Formula	Symmetry	Functional	Result	expt.
irarsite (IrAsS)	P213	r2SCAN+rVV10	density 10.22 g/cm³; formation energy with respect to competing phases 5 meV atom⁻¹; cohesive energy 5.29 eV per atom	IrAsS (pyrite type, Pa-3): density = 10.23 g/cm³ (298 K, X-ray density)
monoclinic Ga2 Se2 Te1	Cc, No. 9	rev-vdW-DF2	density 5.22 g/cm³; formation energy with respect to competing phases 15 meV atom⁻¹	-
orthorhombic Ba-Pd-Sn compound Ba₂Pd₂Sn	Fdd2, No. 43	r²SCAN	density 7.05 g/cm³; formation energy with respect to competing phases -17 meV atom⁻¹; cohesive energy 3.86 eV per atom; D(E_F) 0.07 per eV per atom	-
orthorhombic HfZrC (hafnium zirconium carbide)	Imma, No. 74	r²SCAN	density 9.21 g/cm³; formation energy with respect to competing phases 13 meV atom⁻¹; D(E_F) 0.31 per eV per atom	-
rhombohedral Sc₃InSe₆ (scandium indium selenide)	R3, No. 146	r²SCAN	density 4.87 g/cm³; formation energy with respect to competing phases 59 meV atom⁻¹; cohesive energy 4.56 eV per atom	-
tetragonal Gd₂Ni₂O₅ (gadolinium nickel oxide)	P4/mmm, No. 123	r2SCAN+U	density 8.18 g/cm³; formation energy with respect to competing phases 276 meV atom⁻¹	-
Ru2VSi	Fm-3m	r²SCAN	density 9.11 g/cm³; formation energy with respect to competing phases -76 meV atom⁻¹; cohesive energy 6.13 eV per atom; D(E_F) 0.51 per eV per atom	-
half-Heusler ZrIrAs	-	r²SCAN	density 10.37 g/cm³; formation energy with respect to competing phases -44 meV atom⁻¹; cohesive energy 6.29 eV per atom	-
AlNbO4	Cm	r²SCAN	density 4.24 g/cm³; cohesive energy 6.51 eV per atom	-
monoclinic Sc₂InS₄ (scandium indium sulfide)	C2, No. 5	r²SCAN	density 3.47 g/cm³; cohesive energy 4.89 eV per atom	-
ε-titanium monoxide	-	r²SCAN	density 5.17 g/cm³; formation energy with respect to competing phases -70 meV atom⁻¹; cohesive energy 6.55 eV per atom; D(E_F) 0.09 per eV per atom	TiO (phase not stated): density = 4.88 g/cm³, cohesive energy = 6.44 eV per atom
double perovskite Sr₂YIrO₆	P2₁/c, No. 14	r²SCAN	density 6.68 g/cm³; formation energy with respect to competing phases -20 meV atom⁻¹; cohesive energy 5.79 eV per atom; D(E_F) 0.32 per eV per atom	-
V4Zn5	I4/mmm	r²SCAN	density 7.11 g/cm³; formation energy with respect to competing phases 17 meV atom⁻¹; cohesive energy 2.96 eV per atom; D(E_F) 0.55 per eV per atom	-
orthorhombic lead aluminate	Ama2, No. 40	r²SCAN	density 5.42 g/cm³; formation energy with respect to competing phases 5 meV atom⁻¹; cohesive energy 5.76 eV per atom	PbAl2O4 (P21): density = 5640 kg/m³
monoclinic Cd1 Cu2 S3 Se1 Sn1	Cm, No. 8	r²SCAN	density 5.04 g/cm³; formation energy with respect to competing phases 18 meV atom⁻¹; cohesive energy 3.43 eV per atom	-
Rb3Ag2F6	I4/mmm	r²SCAN	density 4.63 g/cm³; formation energy with respect to competing phases 13 meV atom⁻¹; cohesive energy 3.39 eV per atom; D(E_F) 0.15 per eV per atom	-